Computed values

| Compound | Symmetry | Case | Theory | Distance between the Ga-Sb neighbours that the load stretches most (at 0% compressive strain) [Å] | Distance between the Ga-Sb neighbours that the load stretches most (at 0.8% compressive strain) [Å] | Distance between the Ga-Sb neighbours that the load stretches most (at 2% compressive strain) [Å] | Distance between the Ga-Sb neighbours that the load stretches most (at 4% compressive strain) [Å] | Distance between the Ga-Sb neighbours that the load stretches most (at 6% compressive strain) [Å] | Distance between the Ga-Sb neighbours that the load stretches most (at 8% compressive strain) [Å] |
|---|---|---|---|---|---|---|---|---|---|
| GaSb | F-43m, no. 216 | in compression along [111], other stresses relaxed | r²SCAN | 2.657 | 2.655 | 2.652 | 2.648 | 2.646 | 2.644 |